Computed values

We ran DFT-HSE06 on Ni in an interstitial position (Ni_{i}) in 2H-molybdenum ditelluride and found that its nearest-neighbor Ni-Te distance (charge state +1) is 2.47 angstrom and its nearest-neighbor Ni-Mo distance (charge state -1) is 2.38 angstrom.